Computed values

transition-state theory on HSE06-D3(BJ)//r2SCAN+rVV10 predicts that MoOCl4 adsorbed on a full inhibitor layer of butylphosphonic acid (bound by BuPO3H2 + OH* → PC4H10O3* + H2O; 3.4 per nm²) on amorphous SiO2 surface bearing 4.1 OH groups per nm² (lateral cell area 1.45 nm², under 10 Pa of gas) (remark: not checked against measurements; one patch of a glass that a learned potential made; the slab has a lower form; with estimated vibrations) has a lg θ_eq for molecular adsorption at 400 °C, with no reactions considered of -7.2.